DFT results

(C4H6O6)(C4H4N2) in No. 1 by r²SCAN+rVV10 => energy above hull 233 meV/atom, cohesive energy 4.81 eV/atom, density 1.67 g/cm³
IrMg4RhSi2 in No. 187, Mössbauer signal from 193Ir nuclei by r2SCAN => isomer shift against Ir metal (Ir) 0.72 mm/s
AsK2Na in No. 194 by r²SCAN+rVV10 shifted to the HSE06 gap => refractive index at long wavelengths 2.54, electronic permittivity 6.44, refractive index at 589 nm 3.09, birefringence at long wavelengths 0.042, birefringence at 589 nm 0.124, onset of direct absorption at 1 per μm 1.00 eV
CaF2N2 in No. 12 by r²SCAN+rVV10 (remark: elastically unstable) => elastic constant (C44) -1.0 GPa, elastic constant (C55) 3.9 GPa, elastic constant (C66) 20.7 GPa, elastic constant (C15) -3.4 GPa, elastic constant (C25) 3.0 GPa, elastic constant (C35) 0.0 GPa
Co2GaNi9 in No. 123 by r2SCAN => permittivity at 633 nm (ε1) -13, permittivity at 633 nm (ε2) 24
Ca3Cu8Ga3 in No. 12 by r2SCAN => interband ε2 (3 eV) 8.0, interband ε2 (5 eV) 4.9
Ba3Cu2Ga2 in No. 12 by r2SCAN => absorption of a small sphere in water (400 to 700 nm) 29 μm²/μm³, absorption of a small sphere in water (700 to 1350 nm) 6.2 μm²/μm³
Br7Fe2K2 in No. 2 by r²SCAN+U+rVV10 => energy of formation -1.18 eV/atom
CSb2Sc2Ti2 in No. 139 by r2SCAN => states at Fermi level with spin-orbit coupling 0.55 per eV per atom
CsLuP2Se7 in No. 5 by r²SCAN+rVV10 => energy above hull 0.0 meV/atom, cohesive energy 3.67 eV/atom, density 4.66 g/cm³
Ba2Mo3O10 in No. 12 by HSE06 => computed band gap 1.33 eV
Ba2MnO4 in No. 62 by r²SCAN+U => mean Bader charge (Ba) 1.59 e, mean Bader charge (Mn) 1.80 e, mean Bader charge (O) -1.24 e